Calculations on a neutral scandium-on-niobium antisite in Ba₃ScNb₂O₉ (P3̄m1) (cell size N_atoms = 45) with HSE03 (remark: doubtful: the average over energy may be far from the value at the Fermi level itself, and can even change the other way) yield a density of states N(E) averaged over approximately E_F ± 0.4 eV of 0.144 states/eV per atom.
With DFT (r2SCAN), we obtain for Y substituting for La (17-fold site) in La3Ru2Zn9 (C2/m) (1 in 6) a density of states N(E) averaged over approximately E_F ± 0.4 eV of 0.598 states/eV per atom.
With hybrid DFT (HSE06), we obtain for a neutral calcium-on-platinum antisite in Ca₃Pt₂Ga₉ (C2/m) (cell size N_atoms = 28) a density of states N(E) averaged over approximately E_F ± 0.4 eV of 0.206 states/eV per atom.
With DFT (r2SCAN), we obtain for an iridium atom occupying a gallium lattice site in V₂GaC MAX phase (12.5% Ir doping) a density of states N(E) averaged over approximately E_F ± 0.4 eV of 0.548 states/eV per atom.
Calculations on a gold atom occupying a palladium lattice site in Pt₅Pd₃ (R3̄m) (1 out of 12) with DFT (r2SCAN) yield a density of states N(E) averaged over approximately E_F ± 0.4 eV of 1.505 states/eV per atom.
With r2SCAN+D3(BJ)-ATM+SOC, we obtain for a gold atom occupying a palladium lattice site in Zr₂PdAl₃ (P6₃/mmc) (1 out of 6) a density of states N(E) averaged over approximately E_F ± 0.4 eV of 0.785 states/eV per atom.
With DFT-PBEsol, we obtain for a neutral zirconium-site vacancy in C15 ZrMo₂ (Fd3̄m) (cell size N_atoms = 24) a density of states N(E) averaged over approximately E_F ± 0.4 eV of 0.848 states/eV per atom.
With optPBE-vdW, we obtain for a neutral molybdenum-site vacancy (site 3 of 4) in NbMo₁₅ (Pm3̄m) (cell size N_atoms = 32) a density of states N(E) averaged over approximately E_F ± 0.4 eV of 0.658 states/eV per atom.
Calculations on a zinc atom occupying a palladium lattice site in Pd₂AuCu₃ (P4/mmm) (1 out of 8) with DFT-PBEsol yield a density of states N(E) averaged over approximately E_F ± 0.4 eV of 0.311 states/eV per atom.
With DFT-PBEsol, we obtain for CrNi₅C₂N₂ (Cm) a density of states N(E) averaged over approximately E_F ± 0.4 eV of 0.571 states/eV per atom.
With hybrid DFT (HSE06), we obtain for Ti₄Hf₂Ir₄Co₂AlGa₃ (Fmm2) (remark: doubtful: it relaxed to a cell whose proportions differ from the given one's by over 8%) a density of states N(E) averaged over approximately E_F ± 0.4 eV of 0.390 states/eV per atom and a mixing energy relative to Ti₂HfIr₂CoAl₂ and Ti₂HfIr₂CoGa₂ in the P4̄m2 structure of -0.204 meV per atom.
Calculations on Eu₂PI (R3̄m) with DFT (r2SCAN) (remark: doubtful: the average over energy may be far from the value at the Fermi level itself, and can even change the other way) yield a density of states N(E) averaged over approximately E_F ± 0.4 eV of 3.371 states/eV per atom.
Calculations on Sn₂BN (P2₁/m) with DFT (r2SCAN) yield a density of states N(E) averaged over approximately E_F ± 0.4 eV of 0.290 states/eV per atom.
Calculations on Ti₄RuNi₃ (P4/mmm) with DFT (r2SCAN) yield a density of states N(E) averaged over approximately E_F ± 0.4 eV of 1.143 states/eV per atom.
Calculations on a gold atom occupying a silver lattice site in Hf₂AgS₄ (Fd3̄m) (12.5% Au doping) with HISS yield a density of states N(E) averaged over approximately E_F ± 0.4 eV of 0.313 states/eV per atom.
Calculations on a neutral platinum interstitial in PtPbAsO₆ (P312) (cell size N_atoms = 27) with r2SCAN+rVV10 yield a density of states N(E) averaged over approximately E_F ± 0.4 eV of 0.221 states/eV per atom.